DFT results

## Ag3YTe3 (space group P-31m), carriers: electrons
PBEsol, with the gap widened to HSE06's results
electronic permittivity with the gap widened to HSE06's: 9.9
static permittivity with the gap widened to HSE06's: 19.4

## AlGa2P3 (space group P3m1)
PBEsol, with the gap widened to HSE06's results
electronic permittivity with the gap widened to HSE06's: 9.0
static permittivity with the gap widened to HSE06's: 11.2

## Ga2ZnGeAs4 (space group I-42m), carriers: both
PBEsol, with the gap widened to HSE06's results
electronic permittivity with the gap widened to HSE06's: 11.2
static permittivity with the gap widened to HSE06's: 12.8

## 2H-AlAuO2 (space group P6_3/mmc), carriers: holes
PBEsol, with the gap widened to HSE06's results
electronic permittivity with the gap widened to HSE06's: 7.2
static permittivity with the gap widened to HSE06's: 11.5

## GaO (space group Pbca), carriers: electrons
PBEsol, with the gap widened to HSE06's results
electronic permittivity with the gap widened to HSE06's: 4.1
static permittivity with the gap widened to HSE06's: 8.7

## K2Ge2O3 (space group R-3m), carriers: both
PBEsol, with the gap widened to HSE06's results
electronic permittivity with the gap widened to HSE06's: 4.2
static permittivity with the gap widened to HSE06's: 10.9

## ordered Mg0.25Zn0.75Se (space group I-42m), carriers: holes
PBEsol, with the gap widened to HSE06's results
electronic permittivity with the gap widened to HSE06's: 5.6
static permittivity with the gap widened to HSE06's: 8.4

## AlAg2BSe4 (space group I-4)
PBEsol, with the gap widened to HSE06's results
electronic permittivity with the gap widened to HSE06's: 6.7
static permittivity with the gap widened to HSE06's: 9.3

## SiC (space group P42/mnm), carriers: electrons
PBEsol, with the gap widened to HSE06's results
electronic permittivity with the gap widened to HSE06's: 6.2
static permittivity with the gap widened to HSE06's: 9.7

## Al2InSb3 (space group Cmc2_1)
PBEsol, with the gap widened to HSE06's results
electronic permittivity with the gap widened to HSE06's: 10.9
static permittivity with the gap widened to HSE06's: 12.4

## Al4C3 (space group P-3m1), carriers: electrons
PBEsol, with the gap widened to HSE06's results
electronic permittivity with the gap widened to HSE06's: 7.1
static permittivity with the gap widened to HSE06's: 15.0

## TmTh2Pt2AgSn3 (space group P3m1), carriers: holes
PBEsol, with the gap widened to HSE06's results
remark: 4f levels left out
electronic permittivity with the gap widened to HSE06's: 25.7
static permittivity with the gap widened to HSE06's: 27.8

## SiP (space group P-3m1), carriers: holes
PBEsol, with the gap widened to HSE06's results
electronic permittivity with the gap widened to HSE06's: 7.8
static permittivity with the gap widened to HSE06's: 8.4

## orthorhombic GeS
PBEsol, with the gap widened to HSE06's results
electronic permittivity with the gap widened to HSE06's: 10.8
static permittivity with the gap widened to HSE06's: 18.7

## Bi2O2S (space group Pnnm)
PBEsol, with the gap widened to HSE06's results
electronic permittivity with the gap widened to HSE06's: 9.1
static permittivity with the gap widened to HSE06's: 153.0

## Be3ZnSe4 (space group P6_3mc), carriers: holes
PBEsol, with the gap widened to HSE06's results
electronic permittivity with the gap widened to HSE06's: 5.7
static permittivity with the gap widened to HSE06's: 7.7

## TlRbO2 (space group R-3m), carriers: electrons
PBEsol, with the gap widened to HSE06's results
electronic permittivity with the gap widened to HSE06's: 4.5
static permittivity with the gap widened to HSE06's: 14.2

## In2CdSiP4 (space group I-42m), carriers: electrons
PBEsol, with the gap widened to HSE06's results
electronic permittivity with the gap widened to HSE06's: 9.2
static permittivity with the gap widened to HSE06's: 12.3

## PdNa2H4 (space group I4/mmm), carriers: electrons
PBEsol, with the gap widened to HSE06's results
electronic permittivity with the gap widened to HSE06's: 3.2
static permittivity with the gap widened to HSE06's: 6.5

## 2H-MoS2 (space group P6_3/mmc), carriers: electrons
PBEsol, with the gap widened to HSE06's results
electronic permittivity with the gap widened to HSE06's: 10.9
static permittivity with the gap widened to HSE06's: 11.0

## BiTbO3 (space group R3c)
PBEsol, with the gap widened to HSE06's results
remark: 4f levels left out
electronic permittivity with the gap widened to HSE06's: 4.4
static permittivity with the gap widened to HSE06's: 14.9

## GaS (space group R3m), carriers: electrons
PBEsol, with the gap widened to HSE06's results
electronic permittivity with the gap widened to HSE06's: 6.1
static permittivity with the gap widened to HSE06's: 8.3

## InAlSb2 (space group I-42d), carriers: holes
PBEsol, with the gap widened to HSE06's results
electronic permittivity with the gap widened to HSE06's: 11.6
static permittivity with the gap widened to HSE06's: 13.3

## berndtite (SnS2) (space group P-3m1), carriers: holes
PBEsol, with the gap widened to HSE06's results
electronic permittivity with the gap widened to HSE06's: 7.2
static permittivity with the gap widened to HSE06's: 14.8